LDA on r²SCAN+rVV10 geometries gives a free-standing (101) film of 6 cation layers cut from tetragonal (P42/nmc) ZrO2 (indexed on a 3.6 × 3.6 × 5.2 Å cell, with 2 H2O taken up on each face, doped with 2 N for O and 1 O vacancy per 45 Å² cell, dopants in the middle layers) (remark: not checked against measurements; sensitive to the arrangement of H) a vacuum-level step change abs(ΔE_vac(doped) − ΔE_vac(undoped)) of 0.15 eV.